Simulation summary

Compound; Space group; System; Method; Result
Y3Zn2Ga; -; thin (110)-oriented layer, about 8 Å thick; WC; DOS near E_F (about ±0.2 eV) 0.777 states/eV per atom
Ca4Pt2Pd; R-3m; -; sX-LDA; DOS near E_F (about ±0.2 eV) 0.314 states/eV per atom
Ti2In2N (11-20) surface; R-3m; 7.8 Å film; DFT-PBEsol; DOS near E_F (about ±0.2 eV) 0.732 states/eV per atom
CoPt4Zn; P4/mmm; -; DFT-PBEsol; "DOS near E_F (about ±0.2 eV) 0.699 states/eV per atom; spin polarization around the Fermi energy -34.85 %; polycrystalline shear modulus in the Voigt-Reuss-Hill approximation 94.36 GPa; polycrystalline Young's modulus (Hill) 251.3 GPa; C11 441.1 GPa; C12 129.1 GPa"
TaMo5 (10-10) surface; P-3m1; 11.6 Å film; r2SCAN+D3(BJ)-ATM+SOC; DOS near E_F (about ±0.2 eV) 0.661 states/eV per atom
Hf2Ta2CN3; P-3m1; -; DFT-r2SCAN; DOS near E_F (about ±0.2 eV) 0.303 states/eV per atom
ZrNi5Al4 (110) surface; P4/mmm; 6.1 Å film; HISS; DOS near E_F (about ±0.2 eV) 0.406 states/eV per atom
TiAg2Cu3Al4; Cm; (010) surface, 8.3 Å film; WC; DOS near E_F (about ±0.2 eV) 0.499 states/eV per atom
Mg2Y3Sc; -; (101) film, about 14 Å thick ({301} on the underlying tetragonal axes), with Li for the outermost Mg; DFT-PBEsol; DOS near E_F (about ±0.2 eV) 1.426 states/eV per atom
Zr2SeTe3; Pm; two-dimensional crystal, 2 layers; DFT-r2SCAN; DOS near E_F (about ±0.2 eV) 0.153 states/eV per atom
Ba5Zn4Ga; P4/mmm; (110) surface, 11.3 Å film; DFT-PBEsol; DOS near E_F (about ±0.2 eV) 0.850 states/eV per atom
Ca2La3Ir2; C2/m; -; vdW-DF2; DOS near E_F (about ±0.2 eV) 0.798 states/eV per atom